Simulation summary

Q: What does r²SCAN+rVV10 give for Br6 K5 Li1 [C2/m, no. 12]?
A: The formation energy relative to the convex hull is 34 meV atom⁻¹, the cohesive energy is 3.17 eV atom⁻¹ and the density is 2.91 g/cm³.

Q: What does r2SCAN give for ScPd9Bi2 [P4/mmm]?
A: The volume per atom is 16.7 Å^3/atom.

Task: estimate the HSE06 result for Rb2AuF5 [P4/mmm].
Answer: theoretical energy band gap 2.15 eV

Q: What does r²SCAN+rVV10 give for Cs4 Pa1 Se4 [I4̄2m, no. 121]?
A: The mh* (ab plane) is 22 m_e and the mh* (∥ c) is 45 m_e.